Calculated properties

Crystal & Space group & System & Functional & Remark & Result \\
\hline
body-centered cubic barium metal & - & - & optB88-vdW & - & density of states within about 0.4 eV of the Fermi energy 1.410 states/eV per atom \\
Ag2NiSn & P4/nmm & (100) surface, 6.3 Å film & PBEsol & doubtful & density of states within about 0.2 eV of the Fermi energy 0.511 states/eV per atom \\
WMoC (tungsten molybdenum carbide) & I-4m2 & (100) surface, film thickness 6.5 Å & PBE & - & calculated E_gap 0.00 eV \\
silicon disulfide(001) surface & Pa-3 & film thickness 11.4 Å & PW91 & doubtful: the cells may differ in a second way, such as a distortion that only some of them made, so their differences needn't come from the stated change & ionisation energy 5.51 eV \\
Be2SiGeAs2P2 & P1 & - & PBE & - & mean Si–neighbor distance (4 nearest neighbors) 2.352 Å \\
SnGe2O6 & C2 & - & MACE-MPA-0 (machine-learned potential) & - & Hill shear modulus 16.66 GPa; Hill-averaged Young's modulus 41.17 GPa; maximum phonon frequency at Γ (simulation cell) 803.5 cm-1; SnO2–GeO2 mixing energy (P3121 endmembers as reference) -11.95 meV per atom; Poisson's ratio (Voigt–Reuss–Hill average) 0.236; polycrystalline longitudinal sound velocity 3.377 km s⁻¹ \\
potassium telluride(111) surface & Fm-3m & film thickness 4.8 Å & HSE06@PBE & - & calculated E_gap 2.59 eV \\
HfTiGe2Si2 & F222 & (110) surface, 8.7 Å film & r2SCAN & - & electron work function 4.00 eV \\